Calculated properties

At the r²SCAN level, Ni4GeSi [P4/mmm] shows a density of 7.331 g/cm³, a mean distance to the nearest neighbour of 2.290 Å, a lattice constant a of 3.656 Å, a lattice constant c of 5.687 Å and a mean distance from the Ni site to its 4 nearest neighbours of 2.316 Å.

According to PBEsol+DMFT, FeCoGa [P3m1] has a largest lasting moment of a d shell in the paramagnet of 2.400 μB and a largest instantaneous moment of a d shell of 2.652 μB.